Calculated properties

* reaction Mo(N(CH3)2)2* → Mo(N(CH3)2)* + N(CH3)2* on Si-terminated hexagonal MoSi2(10-11): harmonic transition-state theory on r2SCAN+rVV10//rev-vdW-DF2 (remark: the same calculation in rev-vdW-DF2 missed its lab check on barriers; only an estimate, as no saddle converged) log10 of the forward rate constant in s⁻¹ (200 °C) 8.7, log10 of the forward rate constant in s⁻¹ (300 °C) 9.5, log10 of the forward rate constant in s⁻¹ (400 °C) 10.0, log10 of the backward rate constant in s⁻¹ (300 °C, per site at unit coverages) 5.3
* elementary step SiF3N(CH3)2* → SiF2N(CH3)2* + F* on the Ni-terminated (100) surface of δ-Ni2Si (axes b < a < c): harmonic transition-state theory on r2SCAN+rVV10//rev-vdW-DF2 (remark: the same calculation in rev-vdW-DF2 missed its lab check on barriers) log10 of the forward rate constant in s⁻¹ (200 °C) 1.2, log10 of the forward rate constant in s⁻¹ (300 °C) 3.1, log10 of the forward rate constant in s⁻¹ (400 °C) 4.4, log10 of the backward rate constant in s⁻¹ (300 °C, per site at unit coverages) 2.2, log10 of the reaction probability per collision from the gas (300 °C) -3.7
* the reaction WO2I2* → WOI2* + O* on W(110): harmonic transition-state theory on optB88-vdW//rev-vdW-DF2 (remark: the same calculation in rev-vdW-DF2 missed its lab check on barriers) log10 of the forward rate constant in s⁻¹ (200 °C) 6.3, log10 of the forward rate constant in s⁻¹ (300 °C) 7.5, log10 of the forward rate constant in s⁻¹ (400 °C) 8.4, log10 of the backward rate constant in s⁻¹ (300 °C, per site at unit coverages) 4.1, log10 of the reaction probability per collision from the gas (300 °C) 0.0
* reaction Ti(N(CH3)2)3(Cp)* → Ti(N(CH3)2)2(Cp)* + N(CH3)2* on Al-terminated Al3Ti(110): harmonic transition-state theory on r2SCAN+rVV10//rev-vdW-DF2 (remark: the same calculation in rev-vdW-DF2 missed its lab check on barriers; may include the slab's own magnetism) log10 of the forward rate constant in s⁻¹ (200 °C) 7.7, log10 of the forward rate constant in s⁻¹ (300 °C) 8.4, log10 of the forward rate constant in s⁻¹ (400 °C) 8.9, log10 of the backward rate constant in s⁻¹ (300 °C, per site at unit coverages) -4.7, log10 of the reaction probability per collision from the gas (300 °C) -2.1
* reaction cyclo[C(C(C)(CH2))CHCHC(CO)CHCH]* → cyclo[C(C(C)(CH2))CHCHCCHCH]* + CO* on Ru(10-11): harmonic transition-state theory on optB88-vdW//rev-vdW-DF2 (remark: the same calculation in rev-vdW-DF2 missed its lab check on barriers) log10 of the forward rate constant in s⁻¹ (200 °C) 4.4, log10 of the forward rate constant in s⁻¹ (300 °C) 6.2, log10 of the forward rate constant in s⁻¹ (400 °C) 7.5, log10 of the backward rate constant in s⁻¹ (300 °C, per site at unit coverages) 5.1
* the reaction NH2NH* → NH2* + NH* on Rh(111): harmonic transition-state theory on r2SCAN+rVV10//rev-vdW-DF2 (remark: the same calculation in rev-vdW-DF2 missed its lab check on barriers; the slab's lower magnetic state isn't used) log10 of the forward rate constant in s⁻¹ (200 °C) 6.1, log10 of the forward rate constant in s⁻¹ (300 °C) 7.4, log10 of the forward rate constant in s⁻¹ (400 °C) 8.4, log10 of the backward rate constant in s⁻¹ (300 °C, per site at unit coverages) -4.7
* reaction Mo(N(CH3)2)4* → Mo(N(CH3)2)3* + N(CH3)2* on Mo(110) precovered with 4.6 NH per nm², 1.75 nm² cell: harmonic transition-state theory on optB88-vdW//rev-vdW-DF2 (remark: the same calculation in rev-vdW-DF2 missed its lab check on clean surfaces' barriers; may be too fast, as any rise to the separated fragments isn't counted) log10 of the forward rate constant in s⁻¹ (200 °C) 12.4, log10 of the forward rate constant in s⁻¹ (300 °C) 12.4, log10 of the forward rate constant in s⁻¹ (400 °C) 12.4, log10 of the reaction probability per collision from the gas (300 °C, if the layer doesn't block it) 0.0
* CH3C(O)NCH* + O* → CH3C(O)NC* + OH* on Ir(111): harmonic transition-state theory on RPBE//rev-vdW-DF2 log10 of the forward rate constant in s⁻¹ (200 °C, per site at unit coverages) 2.8, log10 of the forward rate constant in s⁻¹ (300 °C, per site at unit coverages) 4.8, log10 of the forward rate constant in s⁻¹ (400 °C, per site at unit coverages) 6.2, log10 of the backward rate constant in s⁻¹ (300 °C, per site at unit coverages) 1.8